We ran PBE+U on the (0001) facet of geikielite (MgTiO3) (13.9 Å thick film) and found that its ionization energy is 5.72 eV.
We ran PBE+D3 on the (11-20) facet of NaLaO2 (space group R-3m) (7.3 Å thick film) and found that its ionization energy is 3.44 eV.
We ran r2SCAN meta-GGA on the (101) facet of ThCr2Si2-type BaRu2As2 (3.9 Å thick film) and found that its ionization energy is 4.34 eV.
We ran revPBE on the (100) surface of ZrO2 (space group Pca21) (8.0 Å film) and found that its ionization energy is 6.74 eV.
We ran GGA-PBE on a sheet of SbAs3N4 (remark: doubtful) and found that its ionization energy is 4.78 eV.
When a nanosheet of berndtite (SnS2) (space group P-3m1) (4-layer) is calculated with PBE0@PBE, the ionization energy is 7.56 eV. As measured, SnS2 (P-3m1) has an ionisation energy of 6.44 eV (single crystal, 300 K, slight surface contamination, possible band bending, XPS).
When the (100) surface of GaAl4As5 (space group Imm2) (4.0 Å film) is calculated with r2SCAN meta-GGA, the ionization energy is 5.82 eV.
We ran revTPSS on the (100) facet of CsAuBr3 perovskite (space group I4/mmm) (7.9 Å thick film) and found that its ionization energy is 6.47 eV.
We ran r2SCAN+rVV10 on a sheet of SnO (space group Pmn21) (2 layers) and found that its ionization energy is 5.49 eV. Measurements on SnO (P4/nmm) find an ionisation energy of 4.65 eV (film, p-type, measured in air, photoelectron spectroscopy in air).
When the (110) facet of chalcopyrite BeSnAs2 (11.9 Å thick film) is calculated with r2SCAN meta-GGA, the ionization energy is 5.14 eV.
When the (10-10) facet of Pb6SeTe5 (space group P-3m1) (3.9 Å thick film) is calculated with r2SCAN meta-GGA, the ionization energy is 4.63 eV.
When the (001) surface of PbI2 (space group P42/mnm) (7.1 Å film) is calculated with HSE06@PBE, the ionization energy is 6.02 eV.
When the (010) facet of Li2LuBiS4 (space group C2/m) (9.6 Å thick film) is calculated with HSE06@PBE, the ionization energy is 5.45 eV.
When a nanosheet of ScGe2SbS5 (space group P3m1) (1-layer slab) is calculated with DFT-LDA (remark: doubtful), the ionization energy is 6.64 eV.
We ran DFT-LDA on the (11-20) surface of wurtzite InAs (space group P63mc) (4.4 Å film) and found that its ionization energy is 5.49 eV. When InAs (F-43m) is measured, the ionisation energy is 5.31 eV (photothreshold).
We ran GGA-PBE on the (11-20) surface of In3GaAlAs5 (space group R3m) (4.2 Å film) and found that its ionization energy is 5.13 eV.
We ran r2SCAN+rVV10 on a nanosheet of ZrSeS2 (space group Pm) (1-layer slab) (remark: doubtful) and found that its ionization energy is 5.99 eV.
When the (001) surface of α-cristobalite SiO2 (space group P41212) (8.5 Å film) is calculated with r2SCAN+rVV10, the ionization energy is 8.23 eV. Experiment gives SiO2 (amorphous) an ionisation energy of 9.4 eV.
When the (010) facet of thenardite (Na2SO4) (9.5 Å thick film) is calculated with WC, the ionization energy is 6.35 eV.
When the (110) facet of SnPbS2 (space group P4/mmm) (5.8 Å thick film) is calculated with GGA-PBEsol, the ionization energy is 4.30 eV.
We ran PBE0@PBE on the (0001) facet of corundum-type Ga2O3 (4.5 Å thick film) and found that its ionization energy is 7.81 eV.
We ran HSE06+D3(BJ) on a nanosheet of BiSbSe3 (space group R3m) (1-layer slab) (remark: doubtful) and found that its ionization energy is 6.10 eV.
We ran GGA-PBE on a nanosheet of Ge2S3Se (remark: doubtful) and found that its ionization energy is 6.12 eV.
We ran PBE+D3(BJ) on a nanosheet of tetradymite-type Sb2SeTe2 (space group R-3m) (1-layer slab) and found that its ionization energy is 4.87 eV.
When a nanosheet of WMoSe4 (space group C2/m) (2-layer) is calculated with GGA-PBEsol, the ionization energy is 5.10 eV.
When a sheet of Ti2Sn3S10 (space group C2/m) (1 layer) is calculated with PBE+D3(BJ), the ionization energy is 6.38 eV.
When a sheet of β-InSe (space group P63/mmc) (2 layers) is calculated with PBEsol+D3(BJ), the ionization energy is 5.69 eV.
When the (010) facet of CdZn2Se3 (space group Imm2) (6.2 Å thick film) is calculated with PBE0@PBE, the ionization energy is 6.79 eV.
When the (10-10) facet of β-CuCl (13.2 Å thick film) is calculated with LDA+U, the ionization energy is 6.74 eV.
When the (11-20) facet of GeSiCSn (space group P3m1) (3.7 Å thick film) is calculated with GGA-PBE, the ionization energy is 4.85 eV.
We ran PBE0@PBE on the (110) facet of tetragonal AgGaS2 (6.1 Å thick film) and found that its ionization energy is 7.21 eV.
We ran GGA-PBEsol on the (110) surface of thortveitite-type In2Ge2O7 (space group C2/m) (15.7 Å film) and found that its ionization energy is 7.41 eV.